DFT results

## CoVP2 (P63/mmc), (11-20) surface, 6.6 Å film
PBE results
WF: 5.2 eV

## trigonal La2O2Se (lanthanum oxyselenide) (#164)
HSE06+D3(BJ)-ATM results
calculated width of the largest electronic gap close to E_F: 3.402 eV
calculated highest occupied to lowest unoccupied eigenvalue gap: 3.402 eV

## hexagonal BaCuP (#194), Zn_Cu center, 25% Zn
PBEsol results
D(E) averaged from about 0.4 eV below to about 0.4 eV above E_F: 0.343 states/eV per atom

## rhombohedral ordered Mg0.5Zn0.5Sn0.75Ge0.25O3 (#146)
PBE results
remark: doubtful
directionally averaged hole effective mass (harmonic mean): 2.378 m_e

## orthorhombic FeCoNi(010) surface (#44), 8.7 Å film
LDA results
avg. NN distance r_NN: 2.394 Å
vertical distance between the film's topmost and bottommost nuclei: 6.941 Å
shortest interatomic distance: 2.390 Å

## InGa3TeSe3 (P3m1), Bi substituting for Te, 1 in 4
PBE+D3(BJ) results
cell parameter a: 3.861 Å
lattice parameter c: 16.58 Å
average of the 3 shortest interatomic distances from the doping site: 2.936 Å
volume change per atom: -0.992 %

## rhombohedral CoNiGeSi3(11-20) surface (#160), 7.7 Å film
PBEsol results
D(E) averaged from about 0.2 eV below to about 0.2 eV above E_F: 0.440 states/eV per atom

## monoclinic CdSn5O6 (#6)
PBE+D3(BJ) results
V/N: 17 Å3/atom